Zr-Cr-Zn compound Zr4CrZn3 (space group P4/mmm, #123), (1 1 0) face, d_slab = 9.3 Å
functional: PBEsol
surface energy per unit area: 1.88 J/m²

WMo2O8 (tungsten molybdenum oxide), neutral W-on-Mo antisite defect in a sheet, 33-atom host supercell
functional: optPBE-vdW
remark: doubtful
work function Φ: 5.89 eV